Computed values

SbTeBr (space group P3m1, trigonal), nanosheet, 2L by HSE12 → calculated lowest direct bandgap 1.364 eV, reciprocal of the direction-averaged inverse hole effective mass 0.839 m₀
Ba2CaTeO6, (110) film, about 12 Å thick by r²SCAN → calculated lowest direct bandgap 3.082 eV
HgZn₂O₃ (space group Fdd2, orthorhombic) by HSE → calculated lowest direct bandgap 0.927 eV
TlHClBr (space group Cm, monoclinic), (010) surface, 7.5 Å thick film by GGA-PBEsol → calculated lowest direct bandgap 3.413 eV
Pb4S2SeTe (space group R-3m) by HSE → calculated lowest direct bandgap 0.934 eV
CdHg₂Zn₂Te₅ (space group I-4m2, tetragonal), (100) surface, 8.9 Å thick film by HISS → calculated lowest direct bandgap 1.959 eV
InGaSSe (space group Pmn2₁, orthorhombic) by LDA → calculated lowest direct bandgap 1.373 eV
Ba₂GeO₄ (dibarium germanate) (space group I4/mmm, tetragonal), (001) surface, 6.5 Å thick film by WC (remark: doubtful) → calculated lowest direct bandgap 2.772 eV